Simulation summary

CuGeO<sub>2</sub> in No. 36, biaxially strained by -3% in the (001) plane, cell otherwise fixed
functional: PBE
mean nearest-neighbor separation: 1.927 Å
distance from copper to the closest atom in its first coordination shell: 1.957 Å
largest Cu–ligand distance in the first coordination shell: 2.051 Å

SrZrO3 in Pnma, -3% uniaxial strain along [010], other dimensions held
functional: r2SCAN
mean nearest-neighbor separation: 2.157 Å
distance from strontium to the closest atom in its first coordination shell: 2.474 Å
largest Sr–ligand distance in the first coordination shell: 2.897 Å

Sn<sub>3</sub>PbS<sub>4</sub> in No. 221, at the lattice parameters of Sn<sub>3</sub>PbSe<sub>4</sub>
functional: PBEsol
mean nearest-neighbor separation: 2.992 Å
average distance from the S site to its 6 nearest neighbors: 2.992 Å

BaPbS2 in R-3m, -3% uniaxial strain along [11-20], other dimensions held
functional: PBEsol
mean nearest-neighbor separation: 2.996 Å
distance from lead to the closest atom in its first coordination shell: 2.969 Å
largest Pb–ligand distance in the first coordination shell: 3.020 Å

B2 AuZn in No. 221, strained +1.5% in shear between [001] and [110]
functional: PBE
mean nearest-neighbor separation: 2.741 Å
distance from gold to the closest atom in its first coordination shell: 2.741 Å
largest Au–ligand distance in the first coordination shell: 2.780 Å

BiSb5Te6 in P3m1, +2.4% biaxial strain in the (0001) plane, other dimensions held
functional: PBE+D3(BJ)
mean nearest-neighbor separation: 3.065 Å
distance from tellurium to the closest atom in its first coordination shell: 3.042 Å
largest Te–ligand distance in the first coordination shell: 3.482 Å

NiAs-type MoN in No. 194, biaxially strained by +4.5% in the (0001) plane, cell otherwise fixed
functional: PBE
mean nearest-neighbor separation: 2.236 Å
distance from molybdenum to the closest atom in its first coordination shell: 2.236 Å
largest Mo–ligand distance in the first coordination shell: 2.236 Å

RbSrLaTeO<sub>6</sub> in No. 216
functional: PBE
remark: doubtful
mean nearest-neighbor separation: 2.221 Å
average distance from the Te site to its 6 nearest neighbors: 1.962 Å

L12 Ni3Fe in Pm-3m, +3% biaxial strain in the (001) plane, other dimensions held
functional: PBEsol
mean nearest-neighbor separation: 2.503 Å
distance from nickel to the closest atom in its first coordination shell: 2.503 Å
largest Ni–ligand distance in the first coordination shell: 2.539 Å

CaScGa<sub>8</sub> in No. 12, strained +2.25% in shear between [001] and [010]
functional: PBEsol
mean nearest-neighbor separation: 2.614 Å
distance from calcium to the closest atom in its first coordination shell: 3.122 Å
largest Ca–ligand distance in the first coordination shell: 3.961 Å

ordered Cd<sub>0.5</sub>Zn<sub>0.5</sub>O in No. 115, strained +1.5% in shear between [110] and [001]
functional: LDA
mean nearest-neighbor separation: 2.010 Å
distance from zinc to the closest atom in its first coordination shell: 1.959 Å
largest Zn–ligand distance in the first coordination shell: 1.961 Å

ordered GeS<sub>0.5</sub>Se<sub>0.5</sub>, two-dimensional structure, biaxial strain ε<sub>∥</sub> = +2.4%
functional: PBE
mean nearest-neighbor separation: 2.469 Å
geometric thickness (center to center of the outermost atoms): 2.484 Å
distance from sulfur to the closest atom in its first coordination shell: 2.395 Å
largest S–ligand distance in the first coordination shell: 2.541 Å

ordered SnS<sub>0.5</sub>Se<sub>0.5</sub> in No. 38, biaxially strained by -3% in the (001) plane, cell otherwise fixed
functional: rev-vdW-DF2
mean nearest-neighbor separation: 2.692 Å
distance from tin to the closest atom in its first coordination shell: 2.627 Å
largest Sn–ligand distance in the first coordination shell: 2.897 Å

monoclinic WO<sub>3</sub> in No. 14, uniaxially strained by -2.4% along [100], zero transverse strain
functional: PBE
mean nearest-neighbor separation: 1.811 Å
distance from oxygen to the closest atom in its first coordination shell: 1.778 Å
largest O–ligand distance in the first coordination shell: 2.012 Å

CoMn in No. 166, strained +2.4% in shear between [11-20] and [0001]
functional: PBEsol
mean nearest-neighbor separation: 2.408 Å
distance from cobalt to the closest atom in its first coordination shell: 2.408 Å
largest Co–ligand distance in the first coordination shell: 2.456 Å

Pt<sub>3</sub>Fe in No. 221, at the lattice parameters of Ni<sub>3</sub>Fe
functional: PBE
mean nearest-neighbor separation: 2.504 Å
average distance from the Pt site to its 12 nearest neighbors: 2.504 Å